Simulation summary

* orthorhombic TlGaO$_{3}$ (space group Pnma, orthorhombic): DFT-r2SCAN shear modulus 79 GPa, Young's modulus 207 GPa
* trigonal CsBa$_{2}$BiI$_{2}$ (space group P$\bar{3}$m1, trigonal): r²SCAN+rVV10 shear modulus 10 GPa, Young's modulus 25 GPa